Simulation summary

We ran ωB97M-V//r2SCAN+rVV10 on the reaction Hf* + NH3(g) → Hf(NH3)* at a top Hf atom (originally bonded to 5 F and 1 O) on amorphous HfO₂ film surface carrying 6.7 fluorine atoms per nm² (1.19 nm² cell) (remark: not checked against measurements; a state may be metastable; one patch of a glass that a learned potential made; the surface is metastable, as it has a lower form) and found that its ligand uptake energy (negative = exothermic) is -1.48 eV.

We ran RPBE//r2SCAN+rVV10 on the reaction AlCl2* + F* + SiCl4(g) → AlCl3* + SiFCl3(g) at a top Al atom (originally bonded to 5 F) on α-AlF₃(011̄2) at its fivefold-coordinated site (1.92 nm² cell) (remark: not checked against measurements; a state may be metastable) and found that its ligand uptake energy (negative = exothermic) is 0.22 eV.

When the reaction HfCl3* + F* + HCl(g) → HfCl4* + HF(g) at a top Hf atom (originally bonded to 6 F) on amorphous HfF4 (1.39 nm² cell) is calculated with HSE06-D3(BJ)//r2SCAN+rVV10 (remark: not checked against measurements; a state may be metastable; one site of one small amorphous model), the ligand uptake energy (negative = exothermic) is 0.69 eV.

We ran r2SCAN+rVV10 on the reaction Al* + F* + HNMe2(g) → Al(NMe2)* + HF(g) at a top Al atom (originally bonded to 2 O and 2 F) on amorphous Al₂O₃ film surface carrying 7.2 fluorine atoms per nm² (1.11 nm² cell) (remark: not checked against measurements; one patch of a glass that a learned potential made; the surface is metastable, as it has a lower form) and found that its ligand uptake energy (negative = exothermic) is 1.00 eV.

When the reaction ZrBr3* + F* + HBr(g) → ZrBr4* + HF(g) at a top Zr atom (originally bonded to 6 F) on β-ZrF4(100) (1.54 nm² cell) is calculated with rev-vdW-DF2//r2SCAN+rVV10 (remark: not checked against measurements; a state may be metastable), the ligand uptake energy (negative = exothermic) is 0.95 eV.

When the reaction GaCl3(CO)* + CO(g) → GaCl3(CO)2* at a top Ga atom (originally bonded to 3 O) on pristine β-Ga₂O₃(010) (1.37 nm² cell) is calculated with rev-vdW-DF2//r2SCAN+rVV10 (remark: not checked against measurements; a state may be metastable; the surface is metastable, as it has a lower form), the ligand uptake energy (negative = exothermic) is -0.41 eV.